Computed values

Crystal  Space group  Theory  Result  observed
PbSe₂  I4/mcm  r²SCAN+rVV10  density 7.56 g/cm³; energy above competing phases 31 meV/atom; cohesive energy 3.25 eV/atom; states at Fermi level 0.01 per eV per atom  -
NiCuBe₂  Fm3̄m  r2SCAN  density 6.38 g/cm³; energy above competing phases 25 meV/atom; cohesive energy 4.30 eV/atom; states at Fermi level 0.36 per eV per atom  -
YPt₂Si₂  C2/m  PBEsol  density 10.43 g/cm³; states at Fermi level 0.30 per eV per atom  -
Tl₂WO₄  P3̄m1  r²SCAN+rVV10  density 8.11 g/cm³; energy above competing phases 12 meV/atom; cohesive energy 5.25 eV/atom  Tl2WO4 (hexagonal): density = 7.854 g/cm³
Ir₂TlP₂  I4/mmm  r²SCAN+rVV10  density 10.91 g/cm³; cohesive energy 5.33 eV/atom; states at Fermi level 0.18 per eV per atom  -
GeO  Pnma  vdW-DF3-opt2  density 4.60 g/cm³; energy above competing phases 85 meV/atom  -
Ca₂GeSiN₄  I4̄  r2SCAN  density 3.92 g/cm³; cohesive energy 5.10 eV/atom  -
BiMnSbO₆  P312  r²SCAN+U  density 7.01 g/cm³; energy above competing phases -6 meV/atom  -